Compound, Symmetry, Method, Result
Al3AsSb2, P3m1, PET-OMAD-S (machine-learned potential), polycrystalline shear modulus in the Voigt-Reuss-Hill approximation 29.40 GPa; Hill Young's modulus EH 74.88 GPa; C11 96.04 GPa; C12 38.57 GPa; C13 27.99 GPa; C33 115.0 GPa
Ti2CrN3, P-3m1, r2SCAN meta-GGA, net magnetization 0.43 μ_B/atom